Crystal & Symmetry & Theory & Electrical resistivity at 300 K [uOhm cm] \\
\hline
UAu$_2$In & No. 225 & GGA-PBEsol & 75.0 \\
Sc$_6$InSn & No. 123 & GGA-PBEsol & 43.0 \\